Simulation summary

amorphous InGaZnO4 cooled from the melt at 270 K/ps, O atom (bonded to 3 In and 1 Zn; 3.55 Å from the defect) at an O vacancy holding two H (charge +2; as one H on metal and a hydroxyl; the missing O was bonded to 2 In and 2 Zn; nearest metals Zn at 1.7 Å, Zn at 1.9 Å, In at 2.9 Å, In at 3.4 Å and Ga at 3.5 Å) by r2SCAN (remark: such values missed their lab check; a learned potential made the glass; includes a lasting rearrangement of the glass) → nuclear quadrupole coupling constant C_Q of ¹⁷O 3.48 MHz, electric field gradient asymmetry parameter 0.89
amorphous SiO2 network, one HCl molecule, at one cell's bottleneck, in a ring of 9 Si and 9 O atoms, centred 2.51 Å from the nearest atom of the undisturbed glass, closest contact H to O 1.70 Å by transition-state theory on r²SCAN+rVV10 (remark: not checked against measurements; a learned potential made the glass; uncertain by an order of magnitude or more; a real film may be far more permeable) → decadic logarithm of the gas permeability coefficient in mol·m⁻¹·s⁻¹·Pa⁻¹ for that cell at infinite dilution and 200 °C -16.8, decadic logarithm of the gas permeability coefficient in mol·m⁻¹·s⁻¹·Pa⁻¹ for that cell at infinite dilution and 400 °C -16.2, decadic logarithm of the gas permeability coefficient in mol·m⁻¹·s⁻¹·Pa⁻¹ for that cell at infinite dilution and 900 °C -15.5
CoSi [P2_13, cubic], unsupported (100) film with a thickness of 1.1 nm, made, 20 atomic layers, both faces Co/Si-terminated and cut 0.87 Å above the next Co/Si layer, with 5.2 F atoms/nm² adsorbed in an ordered layer on the top face, 300 K, current along the less conductive in-plane <100> axis by r2SCAN (remark: not checked against measurements; magnetic here, unlike the bulk, perhaps spuriously; functionals differ widely on its moments) → width-normalized ballistic conductance 2.52 G₀/nm, area-normalized ballistic conductance 0.178 ×10¹⁵ S/m², per-area ballistic conductance ratio (G/A)/(G/A)_bulk 2.71, CRTA conductivity divided by the bulk value at identical τ 2.72, majority-spin fraction of the ballistic conductance 48 %, ballistic conductance normalised by that of the bare film for the same transport direction 1.08
the gas-phase reaction MoOF4 + Si(OCH3)(OSiH3)3 → MoO(CH3O)F3 + SiF(OSiH3)3, second reactant: a molecular model of a methoxy group; surface modeled: silica by PW6B95-D3(BJ)//ωB97X-D3(BJ) (remark: not checked against measurements) → H(products) − H(reactants) at 298 K -46.9 kJ/mol
amorphous In-Ga oxide (In:Ga = 1:1), O atom (bonded to 1 In and 2 Ga; 3.60 Å from the defect) at interstitial H (charge +1; as a hydroxyl; nearest metals Ga at 2.5 Å, Ga at 2.7 Å, In at 2.7 Å, In at 2.7 Å and Ga at 2.8 Å) by r2SCAN (remark: not checked against measurements; a learned potential made the glass; without the cell's charged background, about 0.2 eV higher per unit of positive charge; with the core hole its sign may differ) → O 1s XPS binding energy shift (initial-state approximation) referenced to the mean of all O sites in the defect-free film -0.35 eV, initial-state O 1s core-level shift (CLS) from the same atom's binding energy in the pristine structure 0.14 eV
a-Al2O3 slab with 7.2 surface OH per nm², reaction [CH3O3S]* + MoCl5 → Cl* + [CH3O3S]MoCl4 at a full inhibitor layer of methanesulfonic acid (bound by MeSO3H + OH* → CH3SO3* + H2O; 3.6 per nm²), 1.11 nm² cell, gas at 10 Pa by transition-state theory on r²SCAN+rVV10 (remark: not checked against measurements; from a constrained structure, not a true saddle; in the adsorbed product the ligand only bridges to the surface; one patch of a glass that a learned potential made; the slab has a lower form; the true top may be higher; with estimated vibrations) → log10 of the site-normalised net rate (s⁻¹) at 250 °C, parallel reactions not considered -5.3, log10 of the site-normalised net rate (s⁻¹) at 400 °C, parallel reactions not considered -4.7, log10 of the site-normalised net rate (s⁻¹) at 550 °C, parallel reactions not considered -4.2
gaseous SF3Cl, name: chlorotrifluorosulfur by binary-encounter-Bethe (BEB) theory on Hartree-Fock orbitals with an ωB97M-V threshold (remark: not checked against measurements) → Maxwellian EII rate coefficient at kT_e = 2 eV 4e-17 m³/s, Maxwellian EII rate coefficient at kT_e = 3 eV 5.2e-16 m³/s, Maxwellian EII rate coefficient at kT_e = 5 eV 5e-15 m³/s, Maxwellian EII rate coefficient at kT_e = 10 eV 3.6e-14 m³/s
CHC(C)C(a) → CHCC(a) + C(a) on the ruthenium (10-15) surface by rev-vdW-DF2 → stretched C–C distance of the dissociating bond in the transition state 1.91 Å, magnitude of the TS imaginary frequency with the slab atoms held fixed 518 cm-1, net atomic Bader charges summed over the adsorbate in the transition state -1.49 e, change in forward activation energy on including zero-point energy -0.07 eV